LAK + Landauer transport run on bcc W Σ7(321)[-111] symmetric tilt GB with C solute, interstitial, 5.32 solute atoms/nm² (remark: the same calculation in r2SCAN missed its lab check on pure metals' clean boundaries; the solute changed the boundary's structure; may not be converged) finished: change in specific resistance relative to the clean grain boundary = 0.79 fΩ m², area-normalized resistance = 2.17 fΩ m², R̄ = 61.1 %, Landauer G/A = 0.2819 ×10¹⁵ S/m²
r²SCAN run on (Zn, Si) co-doped layered hexagonal AlN with 8.33% Zn and 8.33% Si on the cation sites, layers held flat, epitaxially strained to the (0001) plane of the wurtzite phase at -1% biaxial strain, single Al₄₀Zn₄Si₄N₄₈ SQS (remark: not checked against measurements) finished: a = 3.074 Å, cell length c = 4.569 Å
r²SCAN run on InGaZnO₄ in the amorphous phase, O atom (bonded to 2 In and 2 Zn; 3.98 Å from the defect) at interstitial H (charge -1; as a hydroxyl; nearest metals Zn at 2.4 Å, Zn at 2.5 Å, Ga at 2.5 Å, Ga at 2.5 Å and In at 2.8 Å) (remark: such values missed their lab check; a learned potential made the glass; metals trap two of the electrons, and in HSE06 such forms are almost never as stable as charge +1) finished: C_Q(¹⁷O) = 3.46 MHz, η (EFG) = 0.30
HSE06 on r2SCAN geometries run on amorphous InGaZnO_x (In/Ga/Zn molar ratio 1/1/2), In atom (neighbours O at 2.03, 2.13, 2.22, 2.23, 2.28 and 2.31 Å; nearest metal Zn at 3.14 Å; 4.95 Å from the defect) at an O vacancy holding one H (charge 0; as H on metal; the missing O was bonded to 3 In and 1 Zn; nearest metals Zn at 1.9 Å, In at 2.2 Å, In at 2.8 Å, In at 3.4 Å and Zn at 3.8 Å) (remark: a learned potential made the glass; this form is never the stable one in HSE06) finished: s-orbital spin population in the atom's PAW sphere = 0.002 electrons, np↑ − np↓ within the atomic PAW sphere = 0.001 electrons, d-orbital spin population in the atom's PAW sphere = 0.000 electrons
r²SCAN run on ZrIrSi (No. 62), r²SCAN geometry, b < a < c setting finished: ρ₀λ product along a (constant mean free path approximation) = 25.8 ×10⁻¹⁶ Ω m², resistivity–mean free path product for transport along b, constant-λ approximation = 17.1 ×10⁻¹⁶ Ω m², (ρ₀λ)_c, constant mean free path = 15.1 ×10⁻¹⁶ Ω m², ρλ product (constant mean free path, from the direction-averaged conductivity) = 18.4 ×10⁻¹⁶ Ω m²
r2SCAN+rVV10 run on otherwise H-covered Si(001)-(2×1) with SB steps (rebonded), reaction AsH3(g) → AsH2* + H* (dissociative adsorption) at two neighbouring rebonded atoms at a step's foot (bare Ge and bare Ge), surface cell area 4.73 nm² finished: r(As-Ge), bond formed, in the product geometry = 2.45 Å, r(H-Ge), bond formed, in the product geometry = 1.54 Å
ωB97M-V//ωB97X-D3(BJ) run on the gas-phase dissociative ionization e⁻ + In(CH2SiMe3)Cl2 → InCl2⁺ + CH2SiMe3 + 2 e⁻ (remark: not checked against measurements) finished: thermodynamic threshold energy at 0 K = 10.89 eV
ωB97M-V//ωB97X-D3(BJ) run on electron-induced loss of a singly charged chlorine cation from gas-phase TiFCl₂ leaving neutral TiFCl and 2 free electrons (remark: not checked against measurements) finished: thermodynamic threshold energy at 0 K = 17.60 eV
rev-vdW-DF2 run on cluster of 4 copper atoms on an octahedrally coordinated (1T) HfS₂ monolayer, no chemical reaction with the support (remark: the same calculation in r2SCAN+rVV10 missed its lab check; the flat form isn't level) finished: energy of the heaped or upright form less the flat-lying form = -0.49 eV
transition-state theory on r2SCAN+rVV10 run on hydroxylated α-cristobalite SiO₂(101) surface with a single-silanol density of 4.9 OH/nm², etch step (*NH)3SiF + H2O(g) → (*NH)2SiF(OH) + *NH2 (H2O breaking the Si-N back bond; NH in place of three of the site's O neighbours), surface unit cell of 1.63 nm² (remark: this method missed its lab check on barriers) finished: log10 of the gas-surface reaction rate per open site in s⁻¹ at 1 Torr and 250 °C, gas phase as the initial state = -5.8, log10 of the gas-surface reaction rate per open site in s⁻¹ at 1 Torr and 600 °C, gas phase as the initial state = -2.8, log10 of the unimolecular rate constant in s⁻¹ at 25 °C, adsorbed state to transition state = -11.7, log10 of the unimolecular rate constant in s⁻¹ at 250 °C, adsorbed state to transition state = -1.6, log10 of the unimolecular rate constant in s⁻¹ at 600 °C, adsorbed state to transition state = 3.8
ωB97X-D3(BJ) run on gaseous MoH(CO)3⁻, singlet, anion of: tricarbonylhydridomolybdenum finished: Mo–H separation = 1.913 Å, r(Mo-C) (center to ligand) = 1.905 Å, angle between two Mo–C bonds = 83 degrees, θ(C–Mo–H) = 130 degrees
ωB97X-D3(BJ) run on gaseous PtBr4⁻, doublet, anion of: platinum tetrabromide finished: ZPE = 0.088 eV, lowest harmonic vibrational frequency = 13 cm-1, max. harmonic vib. freq. = 278 cm-1
ωB97M-V//ωB97X-D3(BJ) run on gaseous Mg(SMe)2, name: bis(methanethiolato)magnesium finished: Mg 3s component of the MO hosting the attached electron after geometry relaxation of the anion = 54 %, S 3p component of the MO hosting the attached electron after geometry relaxation of the anion = 15 %, residual weight of the relaxed anion's extra-electron orbital after projecting out the occupied free-atom shells = 26 %, RMS radius of the excess-electron orbital in the relaxed anion = 2.5 Å
HSE run on α-Al2O3 (R-3c), C on Al's site next to a vacancy of Al, charge +1, spin 3/2, about C1 symmetry, nucleus: O with 4 Al at 1.85 to 2.07 Å, 2.44 Å from the atom with the most spin (remark: a state with opposed spins is lower; the ground state is unsure; the sign means little, as η is near 1) finished: e²qQ/h for ¹⁷O = 0.82 MHz, quadrupole asymmetry parameter = 0.93
ωB97M(2)//PBE0-D3(BJ) run on gas-phase reaction Sn(NMe2)3(OiPr) → Sn(NMe2)2(OiPr) + NMe2 (remark: not checked against measurements) finished: bond dissociation enthalpy at 298 K = 246.8 kJ/mol
a collision-limit estimate on ωB97M(2)//PBE0-D3(BJ) run on gas-phase reaction ZnMe(dmp) → ZnMe + dmp, dmp: 3-dimethylaminopropyl (remark: not checked against measurements) finished: log₁₀ of the upper-bound high-pressure-limit rate coefficient in s⁻¹ at 200 °C = -17.6, log₁₀ of the upper-bound high-pressure-limit rate coefficient in s⁻¹ at 300 °C = -11.1, log₁₀ of the upper-bound high-pressure-limit rate coefficient in s⁻¹ at 400 °C = -6.5
HSE run on a Ga dangling bond (backed by two As and one O) near the interface of Al2O3 on Ga-terminated GaAs(001), 0.8 Å into the GaAs from interface 1, the upper cation-terminated (001) face of GaAs against Al2O3, total charge +1, reaction: Ga-H + H in a bond of the channel → bare Ga + H2 (remark: one path at one site in one model; the bonds that change differ from those named; not checked against measurements) finished: ETS relative to isolated DB⁰ + H₂(g) + h⁺ at the GaAs VBM = 0.34 eV, EFS relative to isolated DB⁰ + H₂(g) + h⁺ at the GaAs VBM = -0.78 eV
HSE06 on r2SCAN geometries run on amorphous InGaZnO_x (In/Ga/Zn molar ratio 10/1/1), O atom (bonded to 5 In; to 4 In without the defect; 3.86 Å from the defect) at interstitial H (charge +1; as a hydroxyl; nearest metals Ga at 2.4 Å, In at 2.6 Å, In at 2.9 Å, In at 3.1 Å and In at 3.3 Å) (remark: such values missed their lab check; a learned potential made the glass; includes a lasting rearrangement of the glass; the sign means little, as η is near 1) finished: C_Q(¹⁷O) = -1.47 MHz
PBEsol + Landauer transport run on Σ73 (981)[-111] symmetric tilt grain boundary in fcc Ir (remark: the same calculation in r2SCAN missed its lab check; a lower structure may exist) finished: area-normalized resistance = 0.379 fΩ m², R̄ = 43.5 %, Landauer G/A = 1.147 ×10¹⁵ S/m²
ωB97M-V//ωB97X-D3(BJ) run on gas-phase dissociation Hf(SiMe3)(OMe)3⁻ → Hf(OMe)3⁻ + SiMe3 (remark: not checked against measurements; the ion is at best metastable; a dipole-bound anion wouldn't show in this basis) finished: 0 K dissociation energy = 2.16 eV
ωB97X-D3(BJ) run on gas-phase transition state leading from WF₆ + Si(OSiH₃)₃ to WF₅ + SiF(OSiH₃)₃, doublet path; second reactant: a molecular model of an E′ centre, which is a threefold Si with an unpaired electron; surface modeled: silica finished: r(W–F) for the bond being broken = 1.86 Å, order of the breaking tungsten-fluorine bond from Mayer analysis = 0.96, length of the forming Si–F bond = 2.92 Å, forming-bond Si-F Mayer BO = 0.05
DLPNO-CCSD(T)/CBS//B3LYP-D4 plus ωB97M-V/SMD solvation with no outer waters run on the aqueous equilibrium [SiO2(OH)2]²⁻ + C6H6O ⇌ [SiO2(C6H5O)(OH)]²⁻ + H2O, ligand, in any protonation state: phenolate (remark: not checked against measurements, and ωB97M-V/SMD's mean absolute error on binding constants is 8.1 log units) finished: log10 equilibrium constant (25 °C) = -1.0
r²SCAN run on w-GaN:Sc with Sc at 16.7% of cation sites, (0001) film, +3% epitaxial strain, one Ga₄₀Sc₈N₄₈ SQS supercell (remark: not checked against measurements) finished: low-frequency dielectric constant for E ⊥ c, clamped cell = 11.12, static relative permittivity εr along c at constant strain = 12.97
LAK on r2SCAN geometries run on amorphous InGaZnO_x (In/Ga/Zn molar ratio 1/2/1), Zn atom (neighbours O at 1.90, 1.94 and 2.00 Å; nearest metal Ga at 2.85 Å; 1.85 Å from the defect) with the most spin in its sphere at an O vacancy (charge +1; the missing O was bonded to 1 Ga and 3 Zn; nearest metals Zn at 1.8 Å, Zn at 1.8 Å, Zn at 2.1 Å, Ga at 2.7 Å and In at 3.5 Å) (remark: not checked against measurements; a learned potential made the glass; it may ionize in a larger cell; the isotropic part lacks core polarization; this form is never the stable one in HSE06) finished: ⁶⁷Zn isotropic hyperfine parameter A_iso = 247 MHz, principal value of A(⁶⁷Zn) with the smallest magnitude = 235 MHz, ⁶⁷Zn hyperfine principal value (intermediate in magnitude) = 240 MHz, largest-magnitude ⁶⁷Zn A-tensor principal component = 265 MHz
scalar-relativistic r2SCAN run on single gas-phase pair of neutral S and La atoms, most stable electronic state found finished: energy of the HOMO with the atoms 1.2 Å apart = -2.82 eV, energy of the HOMO with the atoms 1.3 Å apart = -2.37 eV, energy of the HOMO with the atoms 1.4 Å apart = -2.46 eV, energy of the HOMO with the atoms 1.5 Å apart = -2.65 eV, energy of the HOMO with the atoms 1.6 Å apart = -2.83 eV, energy of the HOMO with the atoms 1.8 Å apart = -3.04 eV
r²SCAN run on the Σ7 (321)[-111] symmetric tilt grain boundary in rock-salt TaC finished: maximum interstitial hole radius (hole center to nearest nucleus) = 2.37 Å
PBE0-D3(BJ) on a saddle from the learned potential OrbMol-v2 run on the gas-phase oxidative addition Ru(Me-amd)2(CO) + H2 → RuH2(Me-amd)2(CO), Me-amd: N,N'-dimethylacetamidinate (remark: not checked against measurements; DFT didn't confirm this saddle) finished: electronic energy of the transition state for step 2 of 2 on the singlet pathway relative to the separated reactants = 69.1 kJ/mol
ωB97M-V//ωB97X-D3(BJ) run on the gas-phase dissociative electron attachment e⁻ + LaCl3(SMe2) → LaCl2(SMe2)⁻ + Cl (remark: not checked against measurements; a ground state's spin is unsure) finished: thermodynamic threshold energy at 0 K = 4.91 eV
transition-state theory on r2SCAN+rVV10 run on a-TiO₂ (4.1 OH/nm²), reaction [C5H7O2]* + MoCl5 → Cl* + [C5H7O2]MoCl4* at a full inhibitor layer of acetylacetone (enol) (bound by Hacac + OH* → C5H7O2* + H2O; 2.0 per nm²), 1.46 nm² supercell, gas pressure 10 Pa (remark: not checked against measurements; from a constrained structure, not a true saddle; in the adsorbed product the ligand only bridges to the surface; one patch of a glass that a learned potential made; the constraint may raise the top; the product can fall back, so it assumes a further step that takes 1 s; with estimated vibrations) finished: common logarithm of the net per-site reaction rate in s⁻¹ at 250 °C, competition from other reactions ignored = -4.9, common logarithm of the net per-site reaction rate in s⁻¹ at 400 °C, competition from other reactions ignored = -6.9, common logarithm of the net per-site reaction rate in s⁻¹ at 550 °C, competition from other reactions ignored = -8.2
LAK on r2SCAN geometries run on amorphous Ga-Zn oxide (Ga:Zn = 2:1), Zn atom (neighbours O at 1.89, 1.96 and 2.19 Å; nearest metal Ga at 2.52 Å; 4.31 Å from the defect) with the most spin in its sphere at an O vacancy holding one H (charge 0; as H on metal; the missing O was bonded to 3 Ga; nearest metals Ga at 1.5 Å, Ga at 2.0 Å, Ga at 2.7 Å, Zn at 2.8 Å and Zn at 3.4 Å) (remark: not checked against measurements; a learned potential made the glass; the isotropic part lacks core polarization; this form is never the stable one in HSE06) finished: ⁶⁷Zn isotropic hyperfine parameter A_iso = 540 MHz, principal value of A(⁶⁷Zn) with the smallest magnitude = 526 MHz, ⁶⁷Zn hyperfine principal value (intermediate in magnitude) = 528 MHz, largest-magnitude ⁶⁷Zn A-tensor principal component = 564 MHz
ωB97X-D3(BJ) run on gaseous Hf(SiCl3)Cl3⁻, doublet, anion of: trichloro(trichlorosilyl)hafnium finished: minimum Hirshfeld spin population on a terminal Cl atom bonded to the central Hf = 0.03, maximum Hirshfeld spin population (α − β) of one monoatomic chlorine ligand on the central hafnium = 0.04
r²SCAN run on amorphous InGaZnO_x (In/Ga/Zn molar ratio 2/2/1), O atom (bonded to 1 In, 1 Ga and 1 Zn; 3.88 Å from the defect) at interstitial H (charge +1; as a hydroxyl; nearest metals In at 2.5 Å, In at 2.7 Å, In at 2.7 Å, In at 2.7 Å and Zn at 2.7 Å) (remark: not checked against measurements; a learned potential made the glass; includes a lasting rearrangement of the glass; without the cell's charged background, about 0.2 eV higher per unit of positive charge; with the core hole its sign may differ) finished: initial-state O 1s core-level shift (CLS) from the mean O binding energy in the defect-free film = -0.23 eV, O 1s BE shift (initial state only, same atom, defective minus pristine) = -0.14 eV